Simulation summary

Within LDA, Pt3S2Se4 (space group Cm) (+2% uniaxial strain along [001]) is found to have a d_max from S to its first coordination shell of 2.409 Å and an average Poisson strain of -0.495 %.

Within GGA-PBEsol, olivine-type MgAl2S4 is found to have a d_max from S to its first coordination shell of 2.629 Å.

MgZn3S4 (space group Pm) (+1.2% uniaxial strain along [010]) was studied in GGA-PBEsol, where its d_max from S to its first coordination shell equals 2.443 Å and its average Poisson strain equals -0.367 %.

Within PBE+D3(BJ), HfSnS4 (space group No. 10) (+3% isotropic strain within the (100) plane) is found to have a d_max from S to its first coordination shell of 2.653 Å and an out-of-plane strain ε⊥ for the (100) orientation of -2.596 %.

Within PBE+D3(BJ), ZrWMo2S8 (space group No. 25) (+1% uniaxial strain parallel to [100]) is found to have a d_max from S to its first coordination shell of 2.557 Å and an average Poisson strain of -0.192 %.

Ta2MoReS8 (space group No. 8) (-1.2% isotropic strain within the (100) plane) was studied in r2SCAN+D3(BJ), where its d_max from S to its first coordination shell equals 2.457 Å and its out-of-plane strain ε⊥ for the (100) orientation equals 0.569 %.

TlI-type SnS was studied in rev-vdW-DF2, where its d_max from S to its first coordination shell equals 2.907 Å.

ordered Cd0.25Mg0.5Zn0.25S0.75Se0.25 (space group No. 8) (+2.4% isotropic strain within the (001) plane) was studied in r²SCAN, where its d_max from S to its first coordination shell equals 2.565 Å and its out-of-plane strain ε⊥ for the (001) orientation equals -3.449 %.

Within PBE+D3(BJ), ordered W0.5Mo0.5S2 (space group No. 51) (at 4 GPa) is found to have a d_max from S to its first coordination shell of 2.394 Å and a volumetric strain of -5.794 %.

Hg3S2Se (space group C2) (+1% biaxial strain in the (001) plane) was studied in PBE+D3(BJ), where its d_max from S to its first coordination shell equals 2.419 Å and its out-of-plane strain ε⊥ for the (001) orientation equals -0.682 %.

Within GGA-PBEsol, Tl2Cu2SnS4 (space group No. 72) (+1.2% isotropic strain within the (100) plane) is found to have a d_max from S to its first coordination shell of 2.469 Å and an out-of-plane strain ε⊥ for the (100) orientation of -1.352 %.

Within r2SCAN+D3(BJ), BiSbS3 (space group No. 71) (at 6 GPa) is found to have a d_max from S to its first coordination shell of 2.804 Å and a volumetric strain of -9.939 %.

ordered InTe0.5S0.5 (space group No. 46) (+2% uniaxial strain parallel to [100]) was studied in r²SCAN, where its d_max from S to its first coordination shell equals 2.505 Å and its average Poisson strain equals -0.524 %.

GaSBr (space group No. 59) (-3.6% uniaxial strain parallel to [010]) was studied in PBE+D3(BJ), where its d_max from S to its first coordination shell equals 2.456 Å and its average Poisson strain equals 1.812 %.

Sb2SSeI2 (space group No. 31) (+2.4% uniaxial strain parallel to [010]) was studied in PBE+D3(BJ), where its d_max from S to its first coordination shell equals 2.701 Å and its average Poisson strain equals -0.411 %.

Within r²SCAN, BaAg2SnS4 (space group No. 23) is found to have a d_max from S to its first coordination shell of 2.460 Å.